Computed values

When a free-standing Hf0.5Zr0.5O2 slab (parent phase: tetragonal P42/nmc, orientation: (100), cation layers: 8) (indices defined for lattice constants 3.6, 3.6, 5.2 Å, hafnium and zirconium occupying alternate planes, double-sided adsorption with 5 H2O per side in a 37 Å² cell) is calculated with r2SCAN+rVV10 (remark: not checked against measurements; it may have no barrier to the lower form; only metastable), the mean cation–O bond length for 3-coordinate O at the surface is 2.09 Å, the average Bader charge of 3-fold coordinated surface O is -1.30 e, the ⟨M–OH⟩ bond length for surface OH on 1 metal center is 2.10 Å, the mean QTAIM charge of surface OH with 1 nearest-neighbour cation is -0.68 e, the average M–OH bond length for surface OH coordinated to 2 cations is 2.15 Å and the average q_Bader of surface OH bound to 2 cations is -0.69 e.